Computed values

PBEsol predicts that the band of the rock of CH3 bonded to N (the 2nd highest in wavenumber of 4 such; one mode per cell) at the reacting site after the step SiMe3(NMe2) → SiMe3* + NMe2* on adsorbate-free Ge(100) with tilted dimers in a p(2×2) arrangement (computational cell 1.3 nm² in area) (remark: not checked against measurements; the product may have lower forms) has an out-of-plane IR intensity per cell of 3.1 km/mol.